r2SCAN+SOC gives Ba2MgAs2 (space group Cmc21) (remark: The undoped crystal's own electrons and holes change the coefficient by 10 μV/K or more up to 10¹⁸ per cm³ at 900 K, and the second set's often at heavier doping and lower temperature too. Those values hang on the gap, and on giving electrons and holes the same relaxation time. r2SCAN usually makes a gap too narrow. HSE06 gives these bands a gap of 1.40 eV) an intrinsic σ/τ at 600 K of 5e-05 ×10¹⁸ per Ω m s and an intrinsic σ/τ at 900 K of 0.0041 ×10¹⁸ per Ω m s.

r2SCAN+SOC predicts that In$_{2}$GeTe$_{4}$ (space group No. 121) (remark: The undoped crystal's own electrons and holes change the coefficient by 10 μV/K or more up to 10¹⁹ per cm³ at 300 K, up to 10²⁰ at 600 K and up to 10²⁰ at 900 K, and the second set's often at heavier doping and lower temperature too. Those values, of which some even have their sign reversed, hang on the gap, and on giving electrons and holes the same relaxation time. r2SCAN usually makes a gap too narrow. HSE06 gives these bands a gap of 0.29 eV) has an undoped conductivity σ along lattice vector a divided by scattering time τ at room temperature of 1.1 ×10¹⁸ per Ω m s, an undoped conductivity σ along lattice vector a divided by scattering time τ at 600 K of 4.9 ×10¹⁸ per Ω m s, an undoped conductivity σ along lattice vector a divided by scattering time τ at 900 K of 10 ×10¹⁸ per Ω m s, a relaxation-time-normalized electrical conductivity of the undoped crystal parallel to the c axis at room temperature of 0.86 ×10¹⁸ per Ω m s, a relaxation-time-normalized electrical conductivity of the undoped crystal parallel to the c axis at 600 K of 3.7 ×10¹⁸ per Ω m s and a relaxation-time-normalized electrical conductivity of the undoped crystal parallel to the c axis at 900 K of 7.4 ×10¹⁸ per Ω m s.